In-Ga-Zn oxide (amorphous, 2:1:3 metal atomic ratio), O atom (neighbours Ga at 1.81 Å (which has 3 O), Ga at 1.88 Å (5 O), In at 2.12 Å (5 O); 2.1 Å from the defect) at an O vacancy holding one H (charge -1; as H on metal; the missing O was bonded to 1 In, 2 Ga and 1 Zn; nearest metals Ga at 1.3 Å, In at 1.7 Å, Zn at 2.7 Å, Ga at 3.1 Å and Zn at 3.3 Å) / LAK on r²SCAN geometries (remark: such values missed their lab check; a learned potential made the glass; metals trap two of the electrons, and in HSE06 such forms are almost never as stable as charge +1) / C_Q(¹⁷O): 4.77 MHz / ηQ: 0.26
gaseous SnMeCl, name: chloro(methyl)tin / ωB97X-D3(BJ) / Hirshfeld charge on Sn: 0.43 e / Hirshfeld (stockholder) charge of the coordinated methyl group: -0.16 e / Hirshfeld charge on Cl: -0.27 e